Simulation summary

Compound  Symmetry  System  Functional  Remark  Result
LiNbO3-type MgTiO₃  R3c, no. 161  Mg self-interstitial  r2SCAN with HSE06 band edges  further charges may be stable  unpaired electrons (charge +2) 0.00; unpaired electrons (charge +1) 1
Bi₂Si₃O₉  P6₃/m, no. 176  Si monovacancy  r2SCAN with HSE06 band edges  -  unpaired electrons (charge +3) 1; unpaired electrons (charge +2) 0.00; unpaired electrons (charge 0) 0.00; unpaired electrons (charge -1) 1; unpaired electrons (charge -2) 0.00; unpaired electrons (charge -4) 0.00
Ta2Pd3Se8  Pbam  interstitial Pd  r2SCAN with HSE06 band edges  further charges may be stable  unpaired electrons (charge +1) 1; unpaired electrons (charge 0) 0.00
Ca₃Al₂N₄  C2/c, no. 15  antisite N on the Al sublattice  r2SCAN with HSE06 band edges  -  unpaired electrons (charge +2) 0.00; unpaired electrons (charge 0) 0.00; unpaired electrons (charge -1) 1; unpaired electrons (charge -2) 2; unpaired electrons (charge -3) 1; unpaired electrons (charge -4) 0.00
cubic BaZrO3  Pm-3m  La on Ba's site  r2SCAN with HSE06 band edges  further charges may be stable  unpaired electrons (charge +1) 0.00; unpaired electrons (charge 0) 1
Zn₃(AsO₄)₂  P2₁/c, no. 14  N atom occupying an O lattice site, atomic position 4e: 0.18, 0.63, 0.75  r2SCAN with HSE06 band edges  -  unpaired electrons (charge +1) 2; unpaired electrons (charge 0) 1; unpaired electrons (charge -1) 0.00
GeS  P2₁/m, no. 11  Al atom occupying a Ge lattice site  r2SCAN+rVV10 with HSE06 band edges  The perfect crystal gains by a distortion that a defect or a carrier set off in another calculation, so it is probably unstable at 0 K, and these numbers are for the undistorted form  unpaired electrons (charge +1) 0.00; unpaired electrons (charge 0) 1; unpaired electrons (charge -1) 0.00
Ba5Se4S  Immm  interstitial Ba  r2SCAN+rVV10 with HSE06 band edges  further charges may be stable  unpaired electrons (charge +2) 0.00; unpaired electrons (charge +1) 1
ThNI  P4/nmm, no. 129  N self-interstitial  r2SCAN+rVV10 with HSE06 band edges  -  unpaired electrons (charge +3) 0.00; unpaired electrons (charge +1) 0.00; unpaired electrons (charge 0) 1; unpaired electrons (charge -1) 0.00; unpaired electrons (charge -3) 0.00
BaZn(BO₃)F  P6̄, no. 174  Si atom occupying a B lattice site  r2SCAN with HSE06 band edges  -  unpaired electrons (charge +1) 0.00; unpaired electrons (charge 0) 1; unpaired electrons (charge -1) 0.00
BiSb₃Te₆  R3̄m, no. 166  antisite Te on the Bi sublattice  r2SCAN+rVV10 with HSE06 band edges  -  unpaired electrons (charge +1) 0.00; unpaired electrons (charge 0) 1
BaCaMgSbP  Cmc21  Mg vacancy  r2SCAN+rVV10 with HSE06 band edges  further charges may be stable  unpaired electrons (charge +3) 1; unpaired electrons (charge +2) 0.00; unpaired electrons (charge -2) 0.00
Ag2CdSiSe4  I-42m  Se on Cd's site  r2SCAN+rVV10 with HSE06 band edges  further charges may be stable  unpaired electrons (charge 0) 0.00; unpaired electrons (charge -1) 1; unpaired electrons (charge -2) 0.00
CdAlSbS  R3m, no. 160  S monovacancy  r2SCAN+rVV10 with HSE06 band edges  -  unpaired electrons (charge 0) 0.00; unpaired electrons (charge -1) 1
RbNaZn₂P₂  P3̄m1, no. 164  antisite Na on the Zn sublattice  r2SCAN with HSE06 band edges  further charges may be stable  unpaired electrons (charge 0) 1; unpaired electrons (charge -1) 0.00
ZnWN₂  P6₃/mmc, no. 194  Ce atom occupying a Zn lattice site  r2SCAN with HSE06 band edges  further charges may be stable  unpaired electrons (charge +2) 0.00; unpaired electrons (charge +1) 1
Sr₂Ge₂Se₅  P2₁/c, no. 14  Sb atom occupying a Se lattice site, atomic position 4e: 0.1, 0.09, 0.94  r2SCAN+rVV10 with HSE06 band edges  -  unpaired electrons (charge +1) 0.00; unpaired electrons (charge 0) 1; unpaired electrons (charge -1) 0.00
orpiment (As₂S₃)  -  F atom occupying a S lattice site, atomic position 4e: 0.06, 0.71, 0.12  r2SCAN+rVV10 with HSE06 band edges  -  unpaired electrons (charge +1) 0.00; unpaired electrons (charge 0) 1; unpaired electrons (charge -1) 0.00
Bi₂Ti₄O₁₁  C2/c, no. 15  antisite Ti on the Bi sublattice  r2SCAN with HSE06 band edges  further charges may be stable  unpaired electrons (charge +1) 0.00; unpaired electrons (charge 0) 1
Cu2InAlTe4  I-4  Si on Al's site  r2SCAN+rVV10 with HSE06 band edges  -  unpaired electrons (charge +1) 0.00; unpaired electrons (charge 0) 1; unpaired electrons (charge -1) 0.00
LiInSe₂  Pna2₁, no. 33  Sn atom occupying an In lattice site  r2SCAN+rVV10 with HSE06 band edges  -  unpaired electrons (charge +1) 0.00; unpaired electrons (charge 0) 1; unpaired electrons (charge -1) 0.00
Na₂HgO₂  I4/mmm, no. 139  N atom occupying an O lattice site  r2SCAN with HSE06 band edges  -  unpaired electrons (charge +2) 1; unpaired electrons (charge +1) 2; unpaired electrons (charge 0) 1; unpaired electrons (charge -1) 0.00
B6As  R-3m  B vacancy, site 18h at 0.1 0.9 0.38  r2SCAN with HSE06 band edges  further charges may be stable  unpaired electrons (charge +2) 1; unpaired electrons (charge +1) 0.00; unpaired electrons (charge 0) 1; unpaired electrons (charge -1) 0.00; unpaired electrons (charge -2) 1
BaAl₂Te₄  P4/nbm, no. 125  antisite Te on the Al sublattice, Wyckoff position 2d (0.75, 0.25, 0.5)  r2SCAN+rVV10 with HSE06 band edges  -  unpaired electrons (charge +2) 1; unpaired electrons (charge +1) 0.00; unpaired electrons (charge 0) 1; unpaired electrons (charge -1) 0.00; unpaired electrons (charge -2) 1